Computed values

Pb4SnS5 (space group I4/mmm)
functional: r2SCAN+rVV10
shear modulus: 32 GPa
Young's modulus: 82 GPa

InSbTe$_{3}$ (space group R$\bar{3}$m)
functional: HSE06
theoretical band gap: 0.2 eV